DFT results

V2WMo2 (0001) (space group R-3m), 13.3 Å slab
functional: DFT-r2SCAN
density of states within about 0.2 eV of the Fermi energy: 0.690 states/eV per atom

ZrNiSi2 (001) (space group Cmcm), 3.8 Å slab
functional: BEEF-vdW
density of states within about 0.2 eV of the Fermi energy: 0.666 states/eV per atom

SrAu2In (space group P6_3/mmc)
functional: r2SCAN+SOC
density of states within about 0.2 eV of the Fermi energy: 0.429 states/eV per atom

RuB2 (space group Pmmn), (100) surface, 4.3 Å film
functional: DFT-PBEsol
density of states within about 0.2 eV of the Fermi energy: 0.421 states/eV per atom

BaCo2Si2 (101) (space group I4/mmm), 11.1 Å slab
functional: DFT-HSE06
density of states within about 0.2 eV of the Fermi energy: 0.238 states/eV per atom

CoAl3 (space group P6_3/mmc)
functional: r2SCAN+SOC
density of states within about 0.2 eV of the Fermi energy: 0.176 states/eV per atom

Pd2Sn3 (0001) (space group P6_3/mmc), 19.5 Å slab
functional: DFT-r2SCAN
density of states within about 0.2 eV of the Fermi energy: 0.420 states/eV per atom

YScAsTe (11-20) (space group R3m), 4.0 Å slab
functional: DFT (LDA)
density of states within about 0.2 eV of the Fermi energy: 0.797 states/eV per atom

K2AlF6, film with its surfaces parallel to the (10-10) planes, thickness: approx. 10 Å, indexing: ordered cell
functional: WC
density of states within about 0.2 eV of the Fermi energy: 1.494 states/eV per atom

V2Mo (space group I4/mmm)
functional: r2SCAN+SOC
density of states within about 0.2 eV of the Fermi energy: 1.176 states/eV per atom
Fermi-surface average of v_F: 3.991 10⁵ m/s

Ra2AuO3, (001) film, about 13 Å thick (on the ordered crystal's own axes), with Sr for the outermost Ra
functional: DFT-HSE06
density of states within about 0.2 eV of the Fermi energy: 0.058 states/eV per atom

IrCo7Ni2 (100) (space group C2/m), 12.5 Å slab
functional: HISS
density of states within about 0.2 eV of the Fermi energy: 0.212 states/eV per atom
spin polarization near the Fermi level: 10.72 %
largest local spin magnetic moment μ_spin: 2.263 Bohr magnetons

RuCo2Ni (11-20) (space group P-6m2), 7.7 Å slab
functional: DFT (LDA)
density of states within about 0.2 eV of the Fermi energy: 1.705 states/eV per atom
spin polarization near the Fermi level: -40.53 %
largest local spin magnetic moment μ_spin: 1.769 Bohr magnetons

Pt4GaSn (101) (space group P4/mmm), 13.7 Å slab
functional: DFT-r2SCAN
remark: doubtful
density of states within about 0.2 eV of the Fermi energy: 0.418 states/eV per atom

HfIrCuAl (space group F-43m), (110) surface, 11.0 Å film
functional: DFT (LDA)
density of states within about 0.2 eV of the Fermi energy: 0.530 states/eV per atom

ScIrGa (space group Pnma), (001) surface, 11.2 Å film
functional: DFT-r2SCAN
density of states within about 0.2 eV of the Fermi energy: 0.550 states/eV per atom

RuCuO4, film with its surfaces parallel to the (010) planes, approximately 9 Å in thickness, {100}-oriented in the parent tetragonal frame, sulfur in place of the outermost oxygen
functional: DFT-HSE06
density of states within about 0.2 eV of the Fermi energy: 0.201 states/eV per atom

Ni3Te2Se4 (110) (space group C2/m), 3.6 Å slab
functional: r2SCAN+rVV10
remark: doubtful: the average over energy may be far from the value at the Fermi level itself, and can even change the other way
density of states within about 0.2 eV of the Fermi energy: 0.536 states/eV per atom

WMo4Si3 (101) (space group I4/mcm), 6.6 Å slab
functional: r2SCAN+SOC
density of states within about 0.2 eV of the Fermi energy: 0.756 states/eV per atom

Sr2Ag, (101) film, about 10 Å thick, with In for the outermost Sr
functional: DFT-HSE06
remark: doubtful
density of states within about 0.2 eV of the Fermi energy: 0.636 states/eV per atom

Ag8In3 (100) (space group C2/m), 4.5 Å slab
functional: DFT (LDA)
density of states within about 0.2 eV of the Fermi energy: 0.383 states/eV per atom

Th2Pd2In (space group P4/mbm)
functional: DFT-r2SCAN
density of states within about 0.2 eV of the Fermi energy: 0.692 states/eV per atom

Ta6Mo5Co (001) (space group Immm), 20.2 Å slab
functional: WC
density of states within about 0.2 eV of the Fermi energy: 0.745 states/eV per atom

Ru4Pt (space group P6_3/mmc)
functional: DFT-HSE06
density of states within about 0.2 eV of the Fermi energy: 0.771 states/eV per atom